DFT results

SiO₂ (space group C2), As incorporated on the O sublattice (site 5 of 5), 1 in 24 by WC → theoretical maximum gap around the Fermi energy 2.585 eV, theoretical electronic gap between occupied and empty levels 1.108 eV; vs experiment: undoped SiO2 (quartz, P3121): band gap = 9.0 eV (approximate)